Simulation summary

1. Al2 S3 in C2/m, no. 12, (001) plane strained biaxially by -3%: MACE-MPA-0+D3(BJ) (machine-learned potential) elastic strain energy 16.45 meV per atom, average of the two in-plane principal stresses (tension taken as positive) -4.187 GPa
2. LaAuSe2 in C2/m, -3% biaxial strain in the (001) plane, other dimensions held: rMS-RPBEl elastic strain energy 16.89 meV per atom, average of the two in-plane principal stresses (tension taken as positive) -2.875 GPa
3. anatase TiO2, (001) in-plane biaxial strain of +1.6%, no out-of-plane cell relaxation: LDA elastic strain energy 9.366 meV per atom, average of the two in-plane principal stresses (tension taken as positive) 8.150 GPa
4. Nb1 P2 in C2/m, no. 12, uniaxially strained by +1.2% along [010]: HISS+SOC elastic strain energy 2.300 meV per atom, uniaxial stress (tension positive) 4.016 GPa